Calculated properties

PET-MAD-S 1.6 (machine-learned potential) run on TiVC [I-42d] finished: elastic constant C44 = 111.8 GPa, Poisson's ratio (Hill average) = 0.297, longitudinal speed of sound in a polycrystal = 8.161 km/s, transverse speed of sound in a polycrystal = 4.387 km/s, elastic Debye temperature = 637.0 K
r2SCAN run on Mg2LaPd2 [I4/mmm] finished: calculated band gap = 0.00 eV
r2SCAN run on cobalt phosphosulfide [Pmn21], -1% [100] uniaxial strain finished: energy relative to the unstrained cell = 1.061 meV/atom, uniaxial stress, positive in tension = -2.530 GPa
r2SCAN run on B2 CoAl [Pm-3m], +2% biaxial strain in the (111) plane finished: lattice constant a = 2.854 Å, density = 6.142 g/cm³, mean distance to the nearest neighbour = 2.426 Å, shortest distance from Co to its first shell of neighbours = 2.426 Å, longest distance from Co to its first shell of neighbours = 2.486 Å, strain normal to the (111) plane = -0.788 % [measured: unstrained CoAl (CsCl type, Pm-3m): a = 2.86 Å; unstrained CoAl (B2, Pm-3m): density = 6.14 g/cm³ (from lattice parameters)]
SCAN run on SrMg2P2 [I4/mmm] finished: volume = 22.5 Å³ per atom
PBEsol run on RbLuS2 [P63/mmc], on the lattice of RbScS2 (remark: without LO-TO splitting) finished: top optical phonon = 311 cm⁻¹
HSE06 run on Ag2CdSiSeTe3 [Cm], under biaxial strain of -2.4% in the (100) plane finished: lattice constant a = 8.758 Å, lattice constant b = 8.607 Å, lattice constant c = 7.424 Å, density = 5.785 g/cm³, mean distance to the nearest neighbour = 2.518 Å, shortest distance from Si to its first shell of neighbours = 2.284 Å
r2SCAN-L run on IrCu2Ga [P4/mmm] finished: density of states within about 0.2 eV of the Fermi level = 0.276 states/eV per atom, mean Fermi velocity = 6.357 10⁵ m/s
LDA run on iron digermanide [I4/mcm], -2.4% [001] uniaxial strain finished: density of states within about 0.2 eV of the Fermi level = 0.513 states/eV per atom, spin polarisation near the Fermi level = -25.87 %, largest spin moment on one atom = 1.171 μB, energy relative to the unstrained cell = 6.885 meV/atom, uniaxial stress, positive in tension = -7.138 GPa [measured: unstrained FeGe2 (I4/mcm): ordered moment = 1 μB (for Fe, 4.2 K, approximate)]
r2SCAN run on ordered Ta0.5Nb0.5 [Cmme], in the TaW lattice finished: density of states within about 0.2 eV of the Fermi level = 1.287 states/eV per atom, mean Fermi velocity = 4.821 10⁵ m/s, Drude plasma energy (mean over directions) = 8.669 eV, resistivity times mean free path, ρλ (mean over directions) = 4.406 10⁻¹⁶ Ω m²
PET-OMat-S+D3(BJ) (machine-learned potential) run on ordered Ti2Ni2InSb0.5As0.5 [I-4] finished: energy of formation = -0.49 eV per atom
SCAN run on Ag2AuTeSe3Br [Cm] finished: mean electron mass = 0.12 electron masses
vdW-DF2 run on BSi2Sb [I-42d] (remark: doubtful: so small a gap may close between the k-points) finished: calculated band gap = 0.05 eV
PBEsol run on Ti2Ge5C7 [R3m], +2.4% (0001) biaxial strain, out-of-plane dimension fixed finished: static permittivity = 16.8
HSEsol run on Ba2RuInO6 [Fm-3m] (remark: not the ground state) finished: hole mass (harmonic mean over directions) = 2.108 m_e, shear modulus (Hill average) = 93.03 GPa, Young's modulus (Hill average) = 236.3 GPa, elastic constant C11 = 304.9 GPa, elastic constant C12 = 104.7 GPa, elastic constant C44 = 88.58 GPa
r2SCAN run on LuWO4 [P2/c], at 10 gigapascals finished: density of states within about 0.4 eV of the Fermi level = 0.403 states/eV per atom
r2SCAN-L run on Hf3C2O [P-3m1] finished: density of states within about 0.2 eV of the Fermi level = 0.280 states/eV per atom
r2SCAN run on Hf4AsSnN2 [P-6m2], on the lattice of Hf4AuSnN2 finished: resistivity at 300 K = 31.5 μΩ cm
HSE06 run on defect chalcopyrite cadmium indium telluride, at 3 gigapascals finished: calculated smallest direct gap = 1.675 eV [measured: CdIn2Te4 (I-4) at ambient pressure: smallest direct gap = 1.25 eV (293 K, unpolarized, optical absorption)]
PET-MAD-S 1.6 (machine-learned potential) run on CaScZn4 [Pmmm] finished: lowest optical phonon at the zone centre (negative if imaginary) = 88.97 cm⁻¹
AM05 run on tetragonal barium peroxide finished: hole mass (harmonic mean over directions) = 3.123 m_e
HSE06 run on NbCo2Ti [Fm-3m] finished: energy of formation = -0.39 eV per atom
HSE06+D3 run on Al2TeS4 [C2/m] finished: calculated band gap = 2.50 eV
HSE12s run on CuAg2C3N3S3 [Cm], under biaxial strain of +2.4% in the (001) plane finished: volume = 22.5 Å³ per atom
mBEEF run on Rb2H2Te [C2/c] finished: volume = 31.9 Å³ per atom
PBEsol run on Hf2GaN [P63/mmc] finished: elastic constant C33 = 269.5 GPa, elastic constant C44 = 122.8 GPa, Poisson's ratio (Hill average) = 0.242, longitudinal speed of sound in a polycrystal = 5.087 km/s, transverse speed of sound in a polycrystal = 2.969 km/s, elastic Debye temperature = 396.4 K
r2SCAN run on Hf2Nb4CN5 [P3m1] finished: energy of formation = -1.29 eV per atom
AK13 run on Mg3BN3 [P4/mmm], -3% biaxial strain in the (001) plane finished: calculated smallest direct gap = 1.692 eV
GW (G0W0 from r2SCAN) run on Ga8NP7 [P-4m2] finished: calculated band gap = 1.46 eV
PBEsol run on ordered Mo0.5W0.5Au5 [C2/m] finished: volume = 16.8 Å³ per atom
TM run on NbV3W2 [P3m1] finished: density of states within about 0.4 eV of the Fermi level = 1.156 states/eV per atom, energy of mixing from V2W and Nb2W in the P-3m1 structure = 29.79 meV/atom
WC run on Y3NiAg2 [C2/m] finished: density of states within about 0.4 eV of the Fermi level = 0.735 states/eV per atom